Relaxed structures from a DFT study of a vacancy of C in SiC (F-43m)

They can include metastable forms and reference structures, such as a clean host or a free molecule. Learned potentials proposed many of the starting structures, and made any amorphous part.

A periodic cell (C107Si108), relaxed in HSE06:
215
Lattice="0 13.0701 0 -13.0701 0 0 0 0 13.0701" pbc="T T T"
Si -8.722 0.009 0.004
Si -0.016 0.028 0
Si -10.92 2.194 0
Si -6.529 2.182 0.002
Si -4.329 4.341 0
Si -8.719 4.353 0.002
Si -6.526 6.527 0.004
Si -2.162 6.507 0
Si -8.723 8.703 0.003
Si -4.348 8.705 0.004
Si -0.003 8.708 0.002
Si -10.9 10.9 0.004
Si -6.525 10.902 0.003
Si -2.175 10.898 0.002
C -7.624 1.094 1.089
C -12.079 1.188 1.11
C -3.169 1.187 1.068
C -9.816 3.268 1.089
C -5.433 3.268 1.089
C -12.079 5.348 1.068
C -3.169 5.348 1.11
C -7.624 5.441 1.089
C -9.83 7.597 1.084
C -5.418 7.597 1.094
C -1.089 7.611 1.089
C -11.986 9.803 1.089
C -7.624 9.803 1.089
C -3.262 9.803 1.089
C -9.83 12.009 1.094
C -5.418 12.009 1.084
C -1.089 11.994 1.089
Si -10.938 0.046 2.185
Si -6.526 0.009 2.174
Si -2.162 0.028 2.178
Si -8.719 2.182 2.176
Si -4.329 2.194 2.178
Si -10.92 4.341 2.178
Si -6.529 4.353 2.176
Si -8.722 6.527 2.174
Si -4.311 6.489 2.185
Si -0.016 6.507 2.178
Si -10.9 8.705 2.174
Si -6.525 8.703 2.175
Si -2.175 8.708 2.176
Si -8.723 10.902 2.175
Si -4.348 10.9 2.174
Si -0.003 10.897 2.176
Si -0.12 2.298 2.324
Si -2.058 4.237 2.324
C -9.811 1.099 3.268
C -5.431 1.094 3.258
C -1.109 1.072 3.329
C -3.284 3.248 3.329
C -11.964 3.287 3.329
C -7.624 3.268 3.263
C -9.817 5.441 3.258
C -5.437 5.437 3.268
C -1.07 5.463 3.329
C -11.986 7.61 3.258
C -7.626 7.62 3.259
C -3.258 7.616 3.268
C -9.806 9.801 3.259
C -5.442 9.805 3.259
C -1.089 9.803 3.263
C -11.99 11.99 3.268
C -7.622 11.985 3.259
C -3.262 11.996 3.258
Si -8.715 0.001 4.349
Si -6.533 6.534 4.349
Si -8.713 8.714 4.349
Si -4.356 8.712 4.349
Si -10.893 10.894 4.349
Si -6.535 10.892 4.349
Si -4.356 0.001 4.357
Si -10.884 2.178 4.378
Si -6.53 2.18 4.351
Si -2.196 2.161 4.407
Si -13.052 4.374 4.406
Si -8.718 4.356 4.351
Si -4.364 4.357 4.379
Si -10.892 6.535 4.357
Si -2.178 6.543 4.379
Si -0.001 8.709 4.351
Si -2.177 10.896 4.351
Si 0 13.063 4.379
C -7.621 1.088 5.437
C -7.627 5.448 5.437
C -9.8 7.626 5.441
C -5.448 7.627 5.439
C -11.979 9.8 5.437
C -7.624 9.803 5.44
C -3.269 9.805 5.437
C -9.8 11.979 5.439
C -5.448 11.979 5.441
C -11.976 1.085 5.458
C -3.282 1.075 5.475
C -9.793 3.27 5.456
C -5.455 3.266 5.456
C -1.089 3.268 5.465
C -11.966 5.461 5.475
C -3.272 5.451 5.458
C -1.087 7.634 5.456
C -1.091 11.972 5.456
Si -13.066 2.175 6.544
Si -8.705 2.177 6.534
Si -4.369 2.174 6.546
Si -10.879 4.361 6.546
Si -6.543 4.358 6.534
Si -2.182 4.361 6.544
Si -13.066 6.548 6.546
Si -8.711 6.538 6.531
Si -4.363 6.542 6.536
Si -10.888 8.716 6.531
Si -6.536 8.715 6.532
Si -2.18 8.722 6.534
Si -13.069 10.883 6.534
Si -8.712 10.891 6.532
Si -4.36 10.889 6.531
Si -10.885 13.064 6.536
Si -6.538 13.067 6.531
Si -2.182 13.057 6.546
C -9.792 1.084 7.619
C -5.457 1.084 7.629
C -1.089 1.082 7.624
C -11.973 3.268 7.624
C -7.624 3.268 7.624
C -3.275 3.268 7.624
C -9.792 5.452 7.629
C -5.457 5.452 7.619
C -1.089 5.453 7.624
C -11.975 7.635 7.629
C -7.624 7.627 7.624
C -3.273 7.635 7.619
C -9.8 9.803 7.624
C -5.448 9.803 7.624
C -1.089 9.803 7.624
C -11.975 11.97 7.619
C -7.624 11.978 7.624
C -3.273 11.97 7.629
Si -10.879 2.174 8.702
Si -6.543 2.177 8.714
Si -2.182 2.175 8.704
Si -13.066 4.361 8.704
Si -8.705 4.358 8.714
Si -4.369 4.361 8.702
Si -10.885 6.542 8.712
Si -6.538 6.538 8.717
Si -2.182 6.548 8.702
Si -13.069 8.722 8.714
Si -8.712 8.715 8.716
Si -4.36 8.716 8.717
Si -10.888 10.889 8.717
Si -6.536 10.891 8.716
Si -2.18 10.883 8.714
Si -13.066 13.057 8.702
Si -8.711 13.067 8.717
Si -4.363 13.064 8.712
C -11.966 1.075 9.773
C -7.627 1.088 9.811
C -3.272 1.085 9.79
C -9.793 3.266 9.792
C -5.455 3.27 9.792
C -1.089 3.268 9.783
C -7.621 5.448 9.811
C -11.976 5.451 9.79
C -3.282 5.461 9.773
C -9.8 7.627 9.809
C -5.448 7.626 9.807
C -1.091 7.634 9.792
C -11.979 9.805 9.811
C -7.624 9.803 9.808
C -3.269 9.8 9.811
C -9.8 11.979 9.807
C -5.448 11.979 9.809
C -1.087 11.972 9.792
Si -13.052 2.161 10.842
Si -2.196 4.374 10.842
Si -10.892 0.001 10.892
Si -6.533 0.001 10.899
Si -8.718 2.18 10.898
Si -4.364 2.178 10.87
Si -10.884 4.357 10.87
Si -6.53 4.356 10.898
Si -8.715 6.534 10.899
Si -4.356 6.535 10.892
Si 0 6.543 10.869
Si -10.893 8.712 10.899
Si -6.535 8.714 10.899
Si -2.177 8.709 10.897
Si -8.713 10.892 10.899
Si -4.356 10.894 10.899
Si -0.001 10.896 10.897
Si -2.178 13.063 10.869
C -1.07 1.072 11.919
C -11.964 3.248 11.919
C -3.284 3.287 11.919
C -1.109 5.463 11.919
C -9.817 1.094 11.99
C -5.437 1.099 11.98
C -7.624 3.268 11.985
C -9.811 5.437 11.98
C -5.431 5.441 11.99
C -11.99 7.616 11.98
C -7.622 7.62 11.989
C -3.262 7.61 11.99
C -9.806 9.805 11.989
C -5.442 9.801 11.989
C -1.089 9.803 11.985
C -11.986 11.996 11.99
C -7.626 11.985 11.989
C -3.258 11.99 11.98
Si -2.059 2.298 12.924
Si -0.12 4.237 12.924
Si -4.311 0.046 13.063
Si -10.938 6.489 13.063

A periodic cell (C107Si108, charge +2), relaxed in HSE06:
215
Lattice="0 13.0701 0 -13.0701 0 0 0 0 13.0701" pbc="T T T"
Si -8.715 0 0
Si -4.354 -0.001 0.001
Si 0.001 -0.001 0.001
Si -10.892 2.177 0
Si -6.536 2.178 0.002
Si -2.175 2.175 0.003
Si -8.714 4.356 0.002
Si -4.355 4.356 0.005
Si 0.001 4.355 0.001
Si -10.893 6.537 0.001
Si -6.536 6.536 0.005
Si -2.177 6.536 0.002
Si -8.717 8.717 0.003
Si -4.356 8.714 0.002
Si 0.001 8.715 0
Si -10.893 10.893 0.001
Si -6.537 10.893 0.001
Si -2.177 10.892 0
C -11.981 1.09 1.089
C -7.623 1.09 1.089
C -3.268 1.09 1.089
C -9.802 3.268 1.089
C -5.446 3.268 1.089
C -1.09 3.268 1.089
C -11.981 5.446 1.089
C -7.624 5.446 1.089
C -3.267 5.446 1.089
C -9.802 7.624 1.089
C -5.446 7.624 1.089
C -1.09 7.624 1.089
C -11.981 9.802 1.089
C -7.623 9.802 1.089
C -3.268 9.802 1.089
C -9.802 11.981 1.089
C -5.446 11.981 1.089
C -1.089 11.981 1.089
Si -10.893 -0.001 2.177
Si -6.537 -0.001 2.177
Si -2.177 0 2.178
Si -8.717 2.175 2.175
Si -4.356 2.178 2.176
Si 0.001 2.177 2.178
Si -10.893 4.355 2.177
Si -6.536 4.356 2.173
Si -2.177 4.356 2.176
Si -8.714 6.536 2.176
Si -4.355 6.536 2.173
Si 0.001 6.537 2.177
Si -10.892 8.715 2.178
Si -6.536 8.714 2.176
Si -2.175 8.717 2.175
Si -8.715 10.892 2.178
Si -4.354 10.893 2.177
Si 0.001 10.893 2.177
C -9.802 1.089 3.268
C -5.444 1.092 3.27
C -1.09 1.09 3.268
C -11.981 3.268 3.268
C -7.623 3.269 3.268
C -3.268 3.268 3.269
C -9.8 5.448 3.27
C -5.446 5.446 3.266
C -1.092 5.444 3.27
C -11.98 7.624 3.268
C -7.623 7.624 3.269
C -3.269 7.623 3.268
C -9.802 9.802 3.268
C -5.448 9.8 3.27
C -1.089 9.802 3.268
C -11.981 11.981 3.268
C -7.623 11.981 3.268
C -3.268 11.981 3.268
Si -6.546 2.167 4.345
Si -8.725 4.345 4.345
Si -4.357 4.357 4.339
Si -6.535 6.535 4.339
Si -2.167 6.547 4.345
Si -4.345 8.725 4.345
Si 0.001 0 4.355
Si -10.895 2.175 4.353
Si -2.177 2.177 4.355
Si -13.068 4.356 4.356
Si -10.894 6.536 4.356
Si -13.066 8.717 4.353
Si -8.715 8.715 4.355
Si -10.892 10.892 4.355
Si -6.536 10.894 4.356
Si -2.175 10.895 4.353
Si -8.717 13.067 4.353
Si -4.356 13.068 4.356
C -11.981 1.09 5.446
C -7.623 1.09 5.447
C -3.268 1.091 5.446
C -9.802 3.269 5.447
C -1.091 3.268 5.446
C -11.981 5.446 5.446
C -9.801 7.623 5.446
C -1.09 7.623 5.447
C -11.98 9.802 5.446
C -7.623 9.801 5.446
C -3.269 9.802 5.447
C -9.802 11.981 5.446
C -5.446 11.981 5.446
C -1.09 11.981 5.446
C -5.434 3.276 5.454
C -3.275 5.434 5.454
C -7.616 5.457 5.454
C -5.457 7.616 5.454
Si -10.893 -0.001 6.533
Si -13.068 2.178 6.534
Si -8.725 2.167 6.523
Si -4.357 2.161 6.535
Si -6.611 4.281 6.459
Si -10.897 4.356 6.534
Si -2.161 4.357 6.535
Si -13.064 6.536 6.534
Si -8.73 6.535 6.535
Si -4.28 6.612 6.458
Si -10.894 8.714 6.534
Si -6.535 8.731 6.535
Si -2.167 8.725 6.523
Si -8.714 10.894 6.534
Si -4.355 10.897 6.534
Si 0.001 10.893 6.533
Si -6.536 13.065 6.534
Si -2.177 13.068 6.534
C -9.8 1.092 7.626
C -5.446 1.088 7.624
C -1.092 1.092 7.622
C -11.981 3.268 7.624
C -7.616 3.276 7.635
C -3.276 3.276 7.613
C -9.804 5.446 7.624
C -1.088 5.446 7.624
C -11.981 7.624 7.624
C -7.616 7.616 7.613
C -3.275 7.616 7.635
C -9.8 9.8 7.622
C -5.446 9.804 7.624
C -1.092 9.8 7.626
C -11.981 11.981 7.624
C -7.624 11.981 7.624
C -3.267 11.981 7.624
Si 0.001 -0.001 8.715
Si -10.894 2.178 8.714
Si -6.535 2.161 8.713
Si -2.167 2.167 8.725
Si -13.064 4.356 8.714
Si -8.731 4.357 8.713
Si -10.897 6.536 8.714
Si -2.161 6.535 8.713
Si -13.068 8.714 8.714
Si -8.725 8.725 8.725
Si -4.357 8.731 8.713
Si -10.893 10.893 8.715
Si -6.536 10.897 8.714
Si -2.177 10.894 8.714
Si -8.714 13.068 8.714
Si -4.355 13.065 8.714
Si -4.281 4.281 8.789
Si -6.611 6.611 8.789
C -11.98 1.09 9.802
C -7.623 1.091 9.802
C -3.269 1.09 9.801
C -9.801 3.268 9.802
C -5.457 3.276 9.794
C -1.09 3.269 9.801
C -11.981 5.446 9.802
C -7.616 5.434 9.794
C -3.276 5.457 9.794
C -9.802 7.623 9.801
C -5.434 7.616 9.794
C -1.091 7.623 9.802
C -11.981 9.802 9.802
C -7.623 9.802 9.801
C -3.268 9.801 9.802
C -9.802 11.981 9.802
C -5.446 11.981 9.802
C -1.09 11.981 9.802
Si -10.892 0 10.893
Si -13.067 2.175 10.895
Si -8.715 2.177 10.893
Si -4.345 2.167 10.903
Si -2.167 4.345 10.903
Si -10.894 4.356 10.892
Si -6.535 4.357 10.909
Si -13.068 6.536 10.892
Si -8.725 6.547 10.903
Si -4.357 6.535 10.909
Si -10.895 8.717 10.895
Si -6.546 8.725 10.903
Si -2.177 8.715 10.893
Si -8.717 10.895 10.895
Si -4.356 10.894 10.892
Si 0.001 10.892 10.893
Si -6.536 13.068 10.892
Si -2.175 13.067 10.895
C -9.802 1.09 11.98
C -5.448 1.092 11.978
C -1.089 1.09 11.98
C -11.98 3.268 11.98
C -7.623 3.268 11.979
C -3.269 3.269 11.98
C -9.8 5.444 11.978
C -5.446 5.446 11.982
C -1.092 5.448 11.978
C -11.981 7.624 11.98
C -7.623 7.623 11.98
C -3.268 7.624 11.979
C -9.802 9.802 11.98
C -5.444 9.8 11.978
C -1.09 9.802 11.98
C -11.981 11.981 11.98
C -7.624 11.981 11.98
C -3.268 11.981 11.98

A periodic cell (C107Si108, charge +2), relaxed in HSE06:
215
Lattice="0 13.0701 0 -13.0701 0 0 0 0 13.0701" pbc="T T T"
Si -8.711 -0.001 -0.001
Si -10.875 2.178 0
Si -4.374 4.357 0
Si -6.537 6.536 -0.001
Si -2.178 6.552 0
Si -4.357 8.715 -0.001
Si -10.891 10.89 -0.001
Si 0 13.053 0
C -11.989 1.098 1.077
C -7.624 1.089 1.089
C -3.259 1.097 1.1
C -9.802 3.268 1.089
C -5.447 3.268 1.089
C -11.989 5.438 1.1
C -7.624 5.446 1.089
C -3.259 5.437 1.077
C -9.805 7.622 1.091
C -5.443 7.622 1.087
C -1.089 7.625 1.089
C -11.981 9.803 1.089
C -7.624 9.803 1.089
C -3.267 9.803 1.089
C -9.805 11.984 1.087
C -5.443 11.984 1.091
C -1.089 11.98 1.089
Si -6.537 -0.001 2.179
Si -8.708 2.177 2.179
Si -4.374 2.178 2.178
Si -10.875 4.357 2.178
Si -6.54 4.358 2.179
Si -8.711 6.536 2.179
Si -4.368 6.546 2.189
Si 0 6.552 2.178
Si -10.891 8.716 2.179
Si -6.536 8.714 2.18
Si -2.179 8.719 2.179
Si -8.712 10.891 2.18
Si -4.357 10.89 2.179
Si 0.001 10.886 2.179
Si -10.881 13.059 2.189
Si -2.178 13.053 2.178
Si -12.994 2.102 2.254
Si -2.254 4.432 2.254
C -9.804 1.09 3.266
C -5.444 1.09 3.266
C -1.101 1.097 3.259
C -11.989 3.279 3.259
C -7.624 3.268 3.267
C -3.259 3.256 3.259
C -9.804 5.445 3.266
C -5.445 5.445 3.266
C -1.078 5.438 3.259
C -11.982 7.622 3.266
C -7.625 7.624 3.266
C -3.266 7.623 3.266
C -9.803 9.802 3.266
C -5.445 9.803 3.266
C -1.089 9.803 3.267
C -11.982 11.982 3.266
C -7.624 11.982 3.266
C -3.267 11.983 3.266
Si -10.881 2.167 4.368
Si -6.537 2.177 4.357
Si -2.178 2.178 4.373
Si -8.711 4.358 4.357
Si -4.368 4.368 4.368
Si 0 4.357 4.373
Si -10.89 6.537 4.358
Si -6.538 6.538 4.36
Si -2.19 6.546 4.368
Si -8.713 8.714 4.358
Si -4.36 8.717 4.36
Si 0.001 8.716 4.357
Si -10.888 10.888 4.36
Si -6.536 10.891 4.358
Si -2.179 10.89 4.357
Si -13.059 13.059 4.368
Si -8.71 13.067 4.36
Si -4.358 13.068 4.358
C -11.982 1.09 5.445
C -7.624 1.09 5.445
C -3.267 1.09 5.444
C -9.805 3.27 5.443
C -5.443 3.265 5.443
C -1.089 3.267 5.446
C -11.982 5.445 5.444
C -7.625 5.445 5.445
C -3.266 5.445 5.445
C -9.803 7.623 5.445
C -5.446 7.624 5.445
C -1.087 7.622 5.443
C -11.982 9.802 5.445
C -7.624 9.803 5.445
C -3.267 9.803 5.445
C -9.803 11.981 5.445
C -5.445 11.982 5.445
C -1.091 11.983 5.443
Si -2.179 -0.001 6.537
Si -8.712 2.176 6.536
Si -4.358 2.177 6.537
Si 0.001 2.177 6.54
Si -10.891 4.358 6.537
Si -6.536 4.359 6.536
Si -2.179 4.358 6.54
Si -8.713 6.537 6.535
Si -4.36 6.538 6.538
Si 0.001 6.536 6.537
Si -10.89 8.714 6.535
Si -6.536 8.714 6.536
Si -2.181 8.714 6.536
Si -13.068 10.891 6.536
Si -8.712 10.891 6.536
Si -4.358 10.891 6.535
Si -10.888 13.067 6.538
Si -6.536 13.069 6.535
C -9.803 1.09 7.624
C -5.445 1.09 7.624
C -1.089 1.089 7.624
C -11.981 3.267 7.624
C -7.624 3.268 7.624
C -3.267 3.268 7.624
C -9.803 5.445 7.623
C -5.445 5.445 7.624
C -1.089 5.446 7.624
C -11.982 7.624 7.623
C -7.624 7.624 7.624
C -3.267 7.624 7.624
C -9.803 9.803 7.624
C -5.445 9.803 7.624
C -1.089 9.803 7.624
C -11.982 11.982 7.624
C -7.624 11.981 7.624
C -3.267 11.982 7.624
Si 0.001 -0.001 8.711
Si -10.891 2.177 8.711
Si -6.536 2.176 8.712
Si -2.179 2.177 8.708
Si -8.712 4.359 8.712
Si -4.357 4.358 8.711
Si 0.001 4.358 8.708
Si -10.888 6.538 8.71
Si -6.535 6.537 8.713
Si -2.179 6.536 8.711
Si -13.068 8.714 8.712
Si -8.712 8.714 8.712
Si -4.358 8.714 8.713
Si -10.89 10.891 8.713
Si -6.536 10.891 8.712
Si -2.181 10.891 8.712
Si -8.713 13.069 8.713
Si -4.36 13.067 8.71
C -11.982 1.09 9.804
C -7.625 1.09 9.803
C -3.266 1.09 9.803
C -9.805 3.265 9.805
C -5.443 3.27 9.805
C -1.089 3.268 9.801
C -11.982 5.445 9.803
C -7.624 5.445 9.803
C -3.267 5.445 9.804
C -9.803 7.624 9.803
C -5.445 7.623 9.803
C -1.091 7.622 9.805
C -11.982 9.803 9.803
C -7.624 9.803 9.803
C -3.267 9.802 9.803
C -9.803 11.982 9.803
C -5.446 11.981 9.803
C -1.087 11.984 9.805
Si -8.711 2.177 10.891
Si -4.368 2.167 10.88
Si 0 2.178 10.874
Si -10.88 4.368 10.88
Si -6.537 4.358 10.891
Si -2.178 4.357 10.874
Si -13.059 6.547 10.88
Si -8.71 6.538 10.888
Si -4.358 6.537 10.89
Si -10.888 8.717 10.888
Si -6.535 8.714 10.89
Si -2.179 8.716 10.891
Si -8.713 10.891 10.89
Si -4.36 10.888 10.888
Si 0.001 10.89 10.891
Si -10.89 13.069 10.89
Si -6.538 13.067 10.888
Si -2.19 13.059 10.88
C -9.805 1.09 11.981
C -5.445 1.09 11.982
C -1.078 1.097 11.989
C -11.989 3.256 11.989
C -7.624 3.268 11.981
C -3.259 3.279 11.989
C -9.803 5.445 11.982
C -5.444 5.445 11.981
C -1.101 5.438 11.989
C -11.982 7.623 11.982
C -7.624 7.624 11.981
C -3.267 7.622 11.981
C -9.803 9.803 11.981
C -5.445 9.802 11.981
C -1.089 9.803 11.981
C -11.982 11.983 11.981
C -7.625 11.982 11.981
C -3.266 11.982 11.982
Si -2.254 2.103 12.994
Si -12.993 4.434 12.993
Si -6.54 2.177 13.069
Si -8.708 4.358 13.069
Si -10.88 6.547 13.058
Si -8.712 8.714 13.068
Si 0.001 8.719 13.069
Si -6.536 10.891 13.068
Si -2.179 10.886 13.069
Si -4.368 13.059 13.058

A periodic cell (C107Si108, charge +1, net moment 1 μB), relaxed in HSE06:
215
Lattice="0 13.0701 0 -13.0701 0 0 0 0 13.0701" pbc="T T T"
Si -8.716 0.004 0.001
Si -0.007 0.004 0
Si -10.896 2.185 0
Si -6.535 2.179 0
Si -4.353 4.35 0
Si -8.713 4.356 0
Si -6.532 6.532 0.001
Si -2.172 6.531 0
Si -8.718 8.709 0
Si -4.353 8.711 0.001
Si -0.001 8.714 0
Si -10.895 10.895 0.001
Si -6.531 10.896 0
Si -2.177 10.892 0
C -12.033 1.141 1.095
C -7.624 1.092 1.089
C -3.216 1.141 1.082
C -9.808 3.267 1.089
C -5.44 3.268 1.089
C -12.033 5.394 1.082
C -7.624 5.443 1.089
C -3.216 5.394 1.095
C -9.817 7.609 1.087
C -5.431 7.609 1.091
C -1.089 7.619 1.089
C -11.983 9.803 1.089
C -7.624 9.803 1.089
C -3.265 9.803 1.089
C -9.817 11.996 1.091
C -5.431 11.996 1.087
C -1.089 11.986 1.089
Si -10.908 0.016 2.187
Si -6.532 0.004 2.176
Si -2.172 0.004 2.177
Si -8.713 2.179 2.177
Si -4.353 2.185 2.177
Si -10.896 4.35 2.177
Si -6.535 4.356 2.177
Si -8.716 6.532 2.176
Si -4.34 6.519 2.187
Si -0.007 6.531 2.177
Si -10.895 8.711 2.176
Si -6.531 8.709 2.178
Si -2.177 8.714 2.177
Si -8.718 10.896 2.178
Si -4.353 10.895 2.176
Si -0.001 10.892 2.177
Si -0.014 2.192 2.283
Si -2.165 4.343 2.283
C -9.807 1.095 3.267
C -5.438 1.092 3.262
C -1.105 1.083 3.293
C -11.974 3.284 3.294
C -7.624 3.268 3.265
C -3.274 3.251 3.294
C -9.811 5.443 3.262
C -5.441 5.441 3.267
C -1.073 5.453 3.294
C -11.983 7.616 3.262
C -7.625 7.622 3.263
C -3.262 7.62 3.267
C -9.805 9.801 3.263
C -5.444 9.804 3.263
C -1.089 9.803 3.265
C -11.986 11.985 3.267
C -7.623 11.983 3.263
C -3.265 11.989 3.262
Si -8.712 -0.001 4.354
Si -4.357 0 4.357
Si -10.882 2.173 4.372
Si -6.534 2.179 4.354
Si -2.186 2.17 4.388
Si -13.062 4.365 4.388
Si -8.715 4.357 4.354
Si -4.366 4.362 4.372
Si -10.891 6.535 4.357
Si -6.536 6.536 4.354
Si -2.184 6.545 4.373
Si -8.713 8.714 4.353
Si -4.358 8.714 4.354
Si 0 8.712 4.354
Si -10.891 10.891 4.354
Si -6.535 10.891 4.353
Si -2.178 10.893 4.354
Si -13.065 13.06 4.372
C -7.623 1.089 5.441
C -9.799 3.27 5.45
C -5.449 3.266 5.45
C -7.626 5.446 5.441
C -9.802 7.625 5.443
C -5.447 7.625 5.442
C -1.087 7.628 5.45
C -11.981 9.801 5.441
C -7.624 9.803 5.442
C -3.268 9.804 5.441
C -9.802 11.98 5.442
C -5.446 11.98 5.443
C -1.091 11.978 5.45
C -11.98 1.088 5.45
C -3.274 1.083 5.458
C -1.089 3.268 5.454
C -3.269 5.447 5.45
C -11.975 5.452 5.458
Si -13.068 2.176 6.541
Si -8.709 2.177 6.535
Si -4.363 2.176 6.541
Si -10.885 4.359 6.541
Si -6.54 4.358 6.535
Si -2.181 4.359 6.541
Si -13.068 6.541 6.541
Si -8.712 6.537 6.533
Si -4.361 6.54 6.537
Si -10.89 8.715 6.533
Si -6.536 8.714 6.534
Si -2.18 8.718 6.535
Si -13.068 10.887 6.535
Si -8.712 10.891 6.534
Si -4.359 10.89 6.533
Si -10.887 13.065 6.537
Si -6.536 13.068 6.533
Si -2.181 13.064 6.541
C -9.798 1.087 7.621
C -5.451 1.087 7.626
C -1.089 1.086 7.624
C -11.978 3.267 7.624
C -7.624 3.268 7.624
C -3.271 3.267 7.624
C -9.798 5.448 7.626
C -5.451 5.448 7.621
C -1.089 5.449 7.624
C -11.979 7.629 7.626
C -7.624 7.625 7.624
C -3.27 7.629 7.621
C -9.802 9.803 7.624
C -5.447 9.803 7.624
C -1.089 9.803 7.624
C -11.979 11.976 7.621
C -7.624 11.98 7.624
C -3.27 11.976 7.626
Si -10.885 2.176 8.706
Si -6.54 2.177 8.713
Si -2.181 2.176 8.706
Si -13.068 4.359 8.706
Si -8.709 4.358 8.713
Si -4.363 4.359 8.706
Si -10.887 6.54 8.711
Si -6.536 6.537 8.714
Si -2.181 6.541 8.706
Si -13.068 8.718 8.713
Si -8.712 8.714 8.714
Si -4.359 8.715 8.714
Si -10.89 10.89 8.714
Si -6.536 10.891 8.714
Si -2.18 10.887 8.713
Si -13.068 13.064 8.706
Si -8.712 13.068 8.714
Si -4.361 13.065 8.711
C -11.975 1.083 9.789
C -7.626 1.089 9.807
C -3.269 1.088 9.797
C -9.799 3.265 9.798
C -5.449 3.269 9.798
C -1.089 3.267 9.793
C -11.98 5.447 9.797
C -7.623 5.446 9.807
C -3.274 5.452 9.789
C -9.802 7.625 9.806
C -5.446 7.625 9.805
C -1.091 7.628 9.798
C -11.98 9.804 9.807
C -7.624 9.803 9.805
C -3.268 9.801 9.807
C -9.802 11.98 9.805
C -5.447 11.98 9.806
C -1.087 11.977 9.798
Si -10.891 0 10.89
Si -6.536 -0.001 10.893
Si -13.062 2.17 10.86
Si -8.715 2.178 10.894
Si -4.366 2.173 10.875
Si -10.882 4.362 10.875
Si -6.534 4.357 10.894
Si -2.187 4.365 10.86
Si -13.065 6.545 10.875
Si -8.712 6.536 10.893
Si -4.357 6.535 10.89
Si -10.891 8.714 10.893
Si -6.535 8.714 10.894
Si -2.178 8.712 10.894
Si -8.713 10.891 10.894
Si -4.358 10.891 10.893
Si 0 10.893 10.894
Si -2.184 13.06 10.875
C -9.81 1.092 11.986
C -5.441 1.094 11.98
C -1.073 1.082 11.954
C -11.974 3.251 11.954
C -7.624 3.268 11.983
C -3.274 3.284 11.954
C -9.807 5.441 11.98
C -5.438 5.443 11.986
C -1.105 5.452 11.954
C -11.986 7.62 11.98
C -7.623 7.622 11.985
C -3.265 7.616 11.986
C -9.805 9.804 11.985
C -5.444 9.801 11.985
C -1.089 9.803 11.983
C -11.983 11.989 11.986
C -7.625 11.983 11.985
C -3.262 11.985 11.98
Si -2.164 2.192 12.965
Si -0.014 4.342 12.965
Si -4.34 0.016 13.06
Si -10.908 6.519 13.06
